Within DFT (r2SCAN), a Zn atom (bonded to 4 O; 3.79 Å from the defect) at interstitial H (charge -1; as H on metal; nearest metals Ga at 1.6 Å, Zn at 2.1 Å, In at 2.7 Å, Zn at 3.2 Å and Ga at 3.3 Å) in amorphous In-Ga-Zn-O (In:Ga:Zn = 1:3:6) (remark: such values missed their lab check; a learned potential made the glass; usually not the lowest form at this charge; includes a lasting rearrangement of the glass) is found to have a quadrupole coupling C_Q of ⁶⁷Zn of 23.3 MHz and a field-gradient asymmetry η of 0.73. A Zn atom (neighbours O at 1.99, 1.99 and 2.03 Å; H at 1.76 Å; nearest metal Ga at 2.89 Å; 1.76 Å from the defect) at an O vacancy holding one H (charge +1; as H on metal; the missing O was bonded to 3 In and 1 Zn; nearest metals In at 1.8 Å, In at 2.5 Å, In at 2.8 Å, In at 2.9 Å and Zn at 3.0 Å) in amorphous InGaZnO4 of low density (5.53 g/cm³) was studied in HSE06 on r2SCAN geometries (remark: such values missed their lab check; a learned potential made the glass), where its quadrupole coupling C_Q of ⁶⁷Zn equals 27.1 MHz and its field-gradient asymmetry η equals 0.53.